Simulation summary

Crystal  System  Functional  Remark  Result
2×1 reconstruction of the Si₀.₅Ge₀.₅ (100) surface terminated with one hydrogen per dimerized atom  reaction Ge-H* + AsH3 → Ge-AsH2* + H2, 1.22 nm² cell  r2SCAN+rVV10  one random arrangement of the alloy  product-state length of the newly formed As–Ge bond 2.44 angstrom
hydrogen-passivated germanium (110) surface outside the reaction site  reaction AsH2C(CH3)3(g) → AsHC(CH3)3* + H* (dissociative adsorption) at two bonded surface atoms (bare Ge and bare Ge), 1.36 nm² cell  r2SCAN+rVV10  -  bond distance of the new As-Ge bond in the product state 2.47 angstrom; bond distance of the new H-Ge bond in the product state 1.54 angstrom